Calculated properties

| Crystal | Space group | Theory | Convex hull distance ΔE_hull [meV/atom] | Crystal density [g/cc] |
|---|---|---|---|---|
| NaLi2PuCl8 | P-1, no. 2 | r²SCAN+U | 100 | 2.90 |